Calculated properties

adsorbed CHF3 on fluorinated bixbyite-phase Y2O3(111) with a bridging F density of 3.1 nm⁻², non-dissociative adsorption, θ = 0.52 nm⁻² | rev-vdW-DF2//r²SCAN+rVV10 (remark: not checked against measurements) | E_slab+ads − E_slab − E_ads,free: -0.51 eV
acetylacetone (enol) adsorbed on bare Si(111), with adatoms and rest atoms (2×2), non-dissociative adsorption, θ = 0.65 nm⁻² | r²SCAN+rVV10 (remark: this method missed its lab check; at best metastable, as a reacted form is lower in r2SCAN+rVV10) | E_slab+ads − E_slab − E_ads,free: -1.96 eV
SiCl4 adsorbed on the Si-terminated Mo3Si(110) surface pre-covered by 8.9 C nm⁻², in-plane cell area 1.35 nm² | rev-vdW-DF2 (remark: this method missed its lab check on clean surfaces; the surface itself rearranges; may include a further rebuilding of the surface) | chemisorption or physisorption energy (negative if bound): -0.44 eV | change in E_ads with respect to the pristine surface (positive = less strongly bound): -0.01 eV
MgCp2 adsorbed on hydroxylated monoclinic HfO2(001), with 7.6 bridging OH per nm², non-dissociative adsorption, θ = 0.95 nm⁻² | rev-vdW-DF2//r²SCAN+rVV10 (remark: not checked against measurements; partly dissociated, with a bond stretched by over 18%) | E_slab+ads − E_slab − E_ads,free: -0.97 eV
TiBr4/C54-TiSi2(111) (Si termination, I precoverage 5.9 nm⁻²), in-plane cell area 1.36 nm² | rev-vdW-DF2 (remark: this method missed its lab check on clean surfaces; the layer has a lower arrangement that the search missed) | chemisorption or physisorption energy (negative if bound): -0.51 eV
AlH2(CH2CHCH2)(ads) on NiAl(100) with Al termination | optB88-vdW//rev-vdW-DF2 (remark: the same calculation in rev-vdW-DF2 missed its lab check; some starts fell apart, so it may be short-lived) | chemisorption or physisorption energy (negative if bound): -3.28 eV | reaction energy of formation from solid aluminum, gaseous CH4 and gaseous H2: 0.63 eV
F(ads) on Ru(0001) predosed with O to 13.8 atoms per nm², in-plane cell area 1.02 nm² | r²SCAN+rVV10//rev-vdW-DF2 (remark: the same calculation in rev-vdW-DF2 missed its lab check on clean surfaces) | chemisorption or physisorption energy (negative if bound): -2.68 eV | change in E_ads with respect to the pristine surface (positive = less strongly bound): 1.54 eV
N2H4 on Rh(111) with 3.0 preadsorbed PF3 per nm², in-plane cell area 1.01 nm² | r²SCAN+rVV10//rev-vdW-DF2 (remark: the same calculation in rev-vdW-DF2 missed its lab check on clean surfaces; the slab's lower magnetic state isn't used) | chemisorption or physisorption energy (negative if bound): -2.00 eV | change in E_ads with respect to the pristine surface (positive = less strongly bound): -0.24 eV
MoH2Cp2 adsorbed on Mo(321) precovered with 6.6 CO per nm², 1.67 nm² cell | r²SCAN+rVV10//rev-vdW-DF2 (remark: the same calculation in rev-vdW-DF2 missed its lab check on clean surfaces; an adsorbate's ring lies on the surface, and has nearly left its metal) | chemisorption or physisorption energy (negative if bound): -3.69 eV
Al(N(CH3)2)3 adsorbed on Al-terminated RuAl(100) precovered with 11.2 F per nm², 1.61 nm² cell | RPBE//rev-vdW-DF2 (remark: the same calculation in rev-vdW-DF2 missed its lab check on clean surfaces; the layer rearranges into a higher form than its reference, and a lower one may exist; the search may have missed a lower arrangement of the layer) | chemisorption or physisorption energy (negative if bound): -0.62 eV
WF6 adsorbed on bare InAs(110), coverage 0.64 per nm², intact | r²SCAN+rVV10 (remark: this method missed its lab check) | E_slab+ads − E_slab − E_ads,free: -0.66 eV
BF3 adsorbed on bare GaN(10-10), coverage 1.01 per nm², intact | r²SCAN+rVV10 (remark: not checked against measurements; partly dissociated, with a bond stretched by over 18%) | E_slab+ads − E_slab − E_ads,free: -2.14 eV